| formula | symmetry | system | theory | result |
|---|---|---|---|---|
| Ge$_4$N$_4$OS | Cm | biaxially strained by -3% in the (001) plane, cell otherwise fixed | DFT-LDA | mean electron effective mass 0.30 electron masses |
| MoSe$_2$ | - | 2D sheet | LAK | electron affinity 4.08 eV |